formula & space group & case & method & remark & result \\
\hline
wurtzite AlN & - & Mn on the Al site (MnAl), spin magnetic moments of 3 and 4 μB in charge states +1 and 0, respectively & DFT-r2SCAN & such values missed their lab check & Franck–Condon relaxation energy in charge state +1 after a vertical transition from charge state 0 0.70 eV; electron–phonon coupling strength (Huang–Rhys factor) in charge state +1, from the geometry of charge state 0 9.1; effective phonon frequency ħΩ for charge state +1 in the +1/0 configuration coordinate diagram 68 meV; Franck–Condon relaxation energy in charge state 0 after a vertical transition from charge state +1 0.78 eV; electron–phonon coupling strength (Huang–Rhys factor) in charge state 0, from the geometry of charge state +1 10; effective phonon frequency ħΩ for charge state 0 in the +1/0 configuration coordinate diagram 69 meV \\
beta-Ga$_2$O$_3$ & - & Bi on the Ga site (BiGa), 6-coordinate Ga site, mean Ga–O bond length 2.00 Å, spin-only moments 0 μB (charge +2) and 1 μB (charge +1) & DFT-r2SCAN & such values missed their lab check & Franck–Condon relaxation energy in charge state +2 after a vertical transition from charge state +1 1.03 eV; electron–phonon coupling strength (Huang–Rhys factor) in charge state +2, from the geometry of charge state +1 22; effective phonon frequency ħΩ for charge state +2 in the +2/+1 configuration coordinate diagram 40 meV; Franck–Condon relaxation energy in charge state +1 after a vertical transition from charge state +2 1.10 eV; electron–phonon coupling strength (Huang–Rhys factor) in charge state +1, from the geometry of charge state +2 25; effective phonon frequency ħΩ for charge state +1 in the +2/+1 configuration coordinate diagram 38 meV \\
diamond cubic Si & Fd-3m & As on Si's site next to Sb on Si's site, net spin 1 μB at charge +1 and 0 μB at charge 0 & HISS & it has rearranged away from the named sites; the pair isn't bound at some charges; from an extrapolated curve; such values missed their lab check & Franck–Condon relaxation energy in charge state 0 after a vertical transition from charge state +1 0.29 eV \\
monoclinic HfO$_2$ & - & Ni interstitial (Ni$_\text{i}$), spin magnetic moments of 1 and 0 μB in charge states +3 and +2, respectively & DFT-HSE06 & such values missed their lab check & Franck–Condon relaxation energy in charge state +3 after a vertical transition from charge state +2 0.82 eV; electron–phonon coupling strength (Huang–Rhys factor) in charge state +3, from the geometry of charge state +2 23; effective phonon frequency ħΩ for charge state +3 in the +3/+2 configuration coordinate diagram 27 meV; Franck–Condon relaxation energy in charge state +2 after a vertical transition from charge state +3 0.98 eV; electron–phonon coupling strength (Huang–Rhys factor) in charge state +2, from the geometry of charge state +3 25; effective phonon frequency ħΩ for charge state +2 in the +3/+2 configuration coordinate diagram 32 meV \\
quartz (SiO$_2$) & No. 154 & vacancy-P pair (VSi–PSi), spin magnetic moments of 0 and 1 μB in charge states -1 and -2, respectively & DFT-r2SCAN & a lower electronic state was found; one charge is never the lowest (negative U); such values missed their lab check & Franck–Condon relaxation energy in charge state -1 after a vertical transition from charge state -2 2.71 eV \\
4H-SiC & P63mc & B on C's site next to interstitial H, on the quasi-cubic site of C, net spin 1 μB at charge -1 and 0 μB at charge -2 & DFT-r2SCAN & one charge is never the lowest (negative U); the pair isn't bound at some charges; from an extrapolated curve; such values missed their lab check & Franck–Condon relaxation energy in charge state -2 after a vertical transition from charge state -1 1.71 eV \\
HfZrO$_4$ & No. 7 & La on the Zr site (LaZr), spin magnetic moments of 1 and 0 μB in charge states 0 and -1, respectively & DD-r2SCAN & the same atoms are lower as another defect; from an extrapolated curve; such values missed their lab check & Franck–Condon relaxation energy in charge state 0 after a vertical transition from charge state -1 1.18 eV; electron–phonon coupling strength (Huang–Rhys factor) in charge state 0, from the geometry of charge state -1 30 \\
alpha-Al2O3 & R-3c & Si on Al's site next to interstitial H, net spin 1 μB at charge +1 and 0 μB at charge 0, in a metastable form at charge 0 & DFT-r2SCAN & one charge is never the lowest (negative U); such values missed their lab check & Franck–Condon relaxation energy in charge state +1 after a vertical transition from charge state 0 2.36 eV; electron–phonon coupling strength (Huang–Rhys factor) in charge state +1, from the geometry of charge state 0 41; effective phonon frequency ħΩ for charge state +1 in the +1/0 configuration coordinate diagram 53 meV; Franck–Condon relaxation energy in charge state 0 after a vertical transition from charge state +1 2.34 eV; electron–phonon coupling strength (Huang–Rhys factor) in charge state 0, from the geometry of charge state +1 40; effective phonon frequency ħΩ for charge state 0 in the +1/0 configuration coordinate diagram 54 meV \\
cubic Y2O3 & Ia-3 & Ni on Y's site, on the Y site with 6 O neighbours at a mean 2.28 Å, net spin 1 μB at charge 0 and 2 μB at charge -1 & HISS & such values missed their lab check & Franck–Condon relaxation energy in charge state 0 after a vertical transition from charge state -1 1.18 eV; electron–phonon coupling strength (Huang–Rhys factor) in charge state 0, from the geometry of charge state -1 28; effective phonon frequency ħΩ for charge state 0 in the 0/-1 configuration coordinate diagram 38 meV; Franck–Condon relaxation energy in charge state -1 after a vertical transition from charge state 0 1.64 eV; electron–phonon coupling strength (Huang–Rhys factor) in charge state -1, from the geometry of charge state 0 45; effective phonon frequency ħΩ for charge state -1 in the 0/-1 configuration coordinate diagram 33 meV \\